Simulation summary

r2SCAN meta-GGA predicts that CuOSbSe (space group #26) has a n(O 2p) per atom summed over filled states of 5.0, a centroid of the occupied O 2p PDOS (E_VBM = 0) of -5.70 eV, a n(Se 4p) per atom summed over filled states of 4.7 and a centroid of the occupied Se 4p PDOS (E_VBM = 0) of -3.68 eV.
r2SCAN meta-GGA predicts that YPt6Ga (space group P4/mmm) has a n(Y 4d) per atom summed over filled states of 2.2, a centre of gravity of the occupied Y 4d states with respect to the Fermi energy of -3.38 eV, a n(Pt 5d) per atom summed over filled states of 9.0, a centre of gravity of the occupied Pt 5d states with respect to the Fermi energy of -3.25 eV, a n(Ga 4s) per atom summed over filled states of 1.3 and a centre of gravity of the occupied Ga 4s states with respect to the Fermi energy of -6.87 eV.
r2SCAN+rVV10 predicts that beta-Cl2Pd has a n(Pd 4d) per atom summed over filled states of 8.8, a centroid of the occupied Pd 4d PDOS (E_VBM = 0) of -2.04 eV, a n(Cl 3p) per atom summed over filled states of 5.3 and a centroid of the occupied Cl 3p PDOS (E_VBM = 0) of -3.10 eV.
r2SCAN meta-GGA gives CuGd2RbS3Se (space group #63) a n(Rb 4p) per atom summed over filled states of 6.0, a centroid of the occupied Rb 4p PDOS (E_VBM = 0) of -10.81 eV, a n(Gd 5d) per atom summed over filled states of 1.8, a n(Gd 4f) per atom summed over filled states of 7.1, a centroid of the occupied Gd 4f PDOS (E_VBM = 0) of -5.15 eV and a n(Cu 3d) per atom summed over filled states of 9.7.
r2SCAN meta-GGA gives K3InSi2O7 (space group P63/mmc) a n(Si 3p) per atom summed over filled states of 0.9, a centroid of the occupied Si 3p PDOS (E_VBM = 0) of -3.84 eV, a n(O 2p) per atom summed over filled states of 5.2 and a centroid of the occupied O 2p PDOS (E_VBM = 0) of -2.18 eV.
r2SCAN meta-GGA predicts that Rh2SrZn3 (space group #191) has a n(Rh 4d) per atom summed over filled states of 8.9, a centre of gravity of the occupied Rh 4d states with respect to the Fermi energy of -1.86 eV, a n(Zn 3d) per atom summed over filled states of 10 and a centre of gravity of the occupied Zn 3d states with respect to the Fermi energy of -7.07 eV.
r2SCAN meta-GGA gives AlAuSr (space group #129) a n(Au 5d) per atom summed over filled states of 9.7, a centre of gravity of the occupied Au 5d states with respect to the Fermi energy of -5.19 eV, a n(Al 3p) per atom summed over filled states of 2.6 and a centre of gravity of the occupied Al 3p states with respect to the Fermi energy of -3.05 eV.
r2SCAN meta-GGA gives Cu4S16Ti7 (space group #160) a n(Cu 3d) per atom summed over filled states of 9.6, a centre of gravity of the occupied Cu 3d states with respect to the Fermi energy of -2.30 eV, a n(Ti 3d) per atom summed over filled states of 2.6, a centre of gravity of the occupied Ti 3d states with respect to the Fermi energy of -3.37 eV, a n(S 3p) per atom summed over filled states of 4.7 and a centre of gravity of the occupied S 3p states with respect to the Fermi energy of -3.54 eV.
r2SCAN+U gives FrMnF4·2H2O (space group #15) a n(Mn 3d) per atom summed over filled states of 4.8, a centroid of the occupied Mn 3d PDOS (E_VBM = 0) of -3.40 eV, a n(O 2p) per atom summed over filled states of 5.1, a centroid of the occupied O 2p PDOS (E_VBM = 0) of -4.07 eV, a n(H 1s) per atom summed over filled states of 0.3 and a centroid of the occupied H 1s PDOS (E_VBM = 0) of -7.35 eV.
r2SCAN meta-GGA predicts that EuTi(BO3)2 (space group R-3) has a n(B 2p) per atom summed over filled states of 1.0, a centroid of the occupied B 2p PDOS (E_VBM = 0) of -7.79 eV, a n(O 2p) per atom summed over filled states of 4.9 and a centroid of the occupied O 2p PDOS (E_VBM = 0) of -6.07 eV.
r2SCAN meta-GGA predicts that Ca2Ga4Ni3Rh (space group #115) has a n(Ni 3d) per atom summed over filled states of 8.9, a centre of gravity of the occupied Ni 3d states with respect to the Fermi energy of -1.85 eV, a n(Rh 4d) per atom summed over filled states of 8.5, a centre of gravity of the occupied Rh 4d states with respect to the Fermi energy of -2.57 eV, a n(Ga 4s) per atom summed over filled states of 1.3 and a centre of gravity of the occupied Ga 4s states with respect to the Fermi energy of -6.65 eV.
r2SCAN meta-GGA gives Mn3P2 (space group #62) a n(Mn 3d) per atom summed over filled states of 5.7, a centre of gravity of the occupied Mn 3d states with respect to the Fermi energy of -3.19 eV, a n(P 3p) per atom summed over filled states of 4.1 and a centre of gravity of the occupied P 3p states with respect to the Fermi energy of -4.44 eV.
r2SCAN+rVV10 predicts that CuILa (space group #164) has a n(La 5d) per atom summed over filled states of 2.1, a centre of gravity of the occupied La 5d states with respect to the Fermi energy of -2.56 eV, a n(La 4f) per atom summed over filled states of 0.2, a centre of gravity of the occupied La 4f states with respect to the Fermi energy of -2.25 eV, a n(Cu 3d) per atom summed over filled states of 9.7 and a centre of gravity of the occupied Cu 3d states with respect to the Fermi energy of -3.27 eV.
r2SCAN+U gives paraelectric hexagonal MnO3Y a n(Y 4d) per atom summed over filled states of 1.1, a centroid of the occupied Y 4d PDOS (E_VBM = 0) of -3.72 eV, a n(Mn 3d) per atom summed over filled states of 4.9, a centroid of the occupied Mn 3d PDOS (E_VBM = 0) of -3.47 eV, a n(O 2p) per atom summed over filled states of 5.0 and a centroid of the occupied O 2p PDOS (E_VBM = 0) of -3.05 eV.
r2SCAN meta-GGA gives ScZr2Ir3 (space group P4/mmm) a n(Sc 3d) per atom summed over filled states of 1.8, a centre of gravity of the occupied Sc 3d states with respect to the Fermi energy of -3.08 eV, a n(Zr 4d) per atom summed over filled states of 3.0, a centre of gravity of the occupied Zr 4d states with respect to the Fermi energy of -3.60 eV, a n(Ir 5d) per atom summed over filled states of 8.0 and a centre of gravity of the occupied Ir 5d states with respect to the Fermi energy of -3.40 eV.
r2SCAN meta-GGA predicts that F12K2OZr3 (space group #166) has a n(K 3p) per atom summed over filled states of 6.0, a centroid of the occupied K 3p PDOS (E_VBM = 0) of -9.33 eV, a n(Zr 4d) per atom summed over filled states of 1.5, a centroid of the occupied Zr 4d PDOS (E_VBM = 0) of -3.07 eV, a n(O 2p) per atom summed over filled states of 4.9 and a centroid of the occupied O 2p PDOS (E_VBM = 0) of -0.90 eV.